First-principles data

With r²SCAN, we obtain for the (100) surface plane of monoclinic C6 Nb3 Ta2 W1 in C2/m, No. 12 (thickness t = 4.7 Å) a work function of 4.1 eV.
With PBE+D3(BJ), we obtain for Ag substituting for Be in BeBr2 in C2/c (1 in 10) a unit-cell parameter a of 8.159 Å, a unit-cell edge length b of 10.14 Å, a unit-cell edge length c of 5.689 Å, a mean dopant–neighbour distance over the 4 closest atoms of 2.611 Å and a volume change per atom of 3.519 %.
With SCAN, we obtain for rhombohedral Cd1 Mg1 S2 in R3m, No. 160 a calculated widest DOS gap near the Fermi level E_F of 2.418 eV and a calculated occupied-unoccupied gap of 2.418 eV.
Calculations on tetragonal Pb1 Sn1 Te2 in P4/mmm, No. 123 with SevenNet-l3i5 (machine-learned potential) yield a shear modulus (VRH average) of 21.83 GPa, a Hill-averaged Young's modulus of 55.05 GPa, an E_mix (ref. SnTe and PbTe, both Fm3̄m) of 3.312 meV per atom, a VRH Poisson's ratio of 0.261, an aggregate compressional wave velocity V_P of 3.095 km/s and an isotropic aggregate V_S of 1.760 km/s.
With PET-OMAD-S (machine-learned potential), we obtain for the (010) surface plane of orthorhombic Mo1 W1 in Cmmm, No. 65 (thickness t = 9.0 Å) a γ_surf of 3.2 J m⁻².
With revPBE, we obtain for tetragonal As2 Hf1 Ni4 in P4₂/mnm, No. 136 an electronic density of states near the Fermi level (within about 0.4 eV) of 0.725 states/eV per atom.
Calculations on monoclinic Cd3 Hg1 Te4 in Cm, No. 8 with PBEsol yield a shortest interatomic contact of 2.814 Å.
Calculations on an As_O center (site 3 of 3) in trigonal Mn2 Na14 O9 in P3̄, No. 147 (1-in-9 replacement) with r²SCAN (remark: doubtful: it includes the strain energy of another functional's geometry) yield a substitution energy of 4.6 eV.
With PBE, we obtain for a Si_Al center (site 3 of 5) in trigonal Al5 In1 N6 in P3m1, No. 156 (1-in-20 replacement) (remark: doubtful: it includes the strain energy of another functional's geometry) a substitution energy of 1.9 eV.
With MACE-MPA-0 (machine-learned potential), we obtain for cubic Fe1 Mn1 O8 Ti4 in F4̄3m, No. 216 a compression modulus of 151 GPa.
With r²SCAN+D3(BJ), we obtain for B4N2AsP in P1 a mean bond length at the As site for 4-fold coordination of 1.999 Å.
Calculations on orthorhombic Pd1 Sn1 in Pnma, No. 62 with rev-vdW-DF2 yield a calculated electronic band gap of 0.0 eV. When Pd1 Sn1 (Pnma) is measured, the band gap is 0 eV (B31, a metal, no gap).
Calculations on a Ge_Si center (site 5 of 6) in monoclinic Hf1 Si2 Ti1 in Cm, No. 8 (6.25% Ge doping) with PBEsol yield an electronic density of states near the Fermi level (within about 0.4 eV) of 0.353 states/eV per atom.
Calculations on the (112̄0) surface plane of rhombohedral C2 Nb1 Ti1 in R3̄m, No. 166 (thickness t = 9.3 Å) with PBEsol yield an electronic density of states near the Fermi level (within about 0.2 eV) of 0.362 states/eV per atom.
With r²SCAN+rVV10, we obtain for a (100) film of W2Ga5 (about 14 Å thick, with Si for the outermost Ga) a work function of 4.7 eV.
With SCAN, we obtain for the (11-20) surface of alpha-GeTe in R3m (10.4 Å film) (remark: doubtful: it includes the strain energy of another functional's geometry) a γ_surf of 0.4 J m⁻².
With HSE06, we obtain for a Sn_Hf center in tetragonal HfO₂ (1-in-8 replacement) a calculated widest DOS gap near the Fermi level E_F of 5.856 eV and a calculated occupied-unoccupied gap of 5.856 eV. Measurements on undoped HfO2 (amorphous) find a band gap of 5.7 eV (electron energy loss spectroscopy).
Calculations on the (001) surface plane of tetragonal N5 Nb4 in I4/m, No. 87 (thickness t = 8.6 Å) with rev-vdW-DF2 yield a work function of 3.6 eV.
Calculations on triclinic C1 Ge5 Si6 in P1, No. 1 with GFN1-xTB (tight binding) yield an atomic volume of 21 Å³/atom.
With PBE, we obtain for the (100) surface of C49 TiSi2 in Cmcm (7.1 Å film) a work function of 4.3 eV. In the lab, TiSi2 (Fddd) shows a work function of 3.95 eV.
Calculations on trigonal C6 Pb1 Si5 in P31m, No. 157 with LDA (remark: doubtful: it includes the strain energy of another functional's geometry) yield a ΔH_f of 0.1 eV per atom.
With r²SCAN, we obtain for monoclinic Al1 B4 Ga1 N6 in Cm, No. 8 a unit-cell parameter a of 10.22 Å, a unit-cell edge length b of 2.741 Å and a unit-cell edge length c of 6.692 Å.
Calculations on Sn substituting for As (site 2 of 3) in In2Al3As5 in Cm (1 in 15) with rev-vdW-DF2 (remark: doubtful) yield a substitution energy of 1.8 eV.
Calculations on the (010) surface of NbVO5 in Cm (7.4 Å film) with HSE06 yield a calculated electronic band gap of 3.5 eV.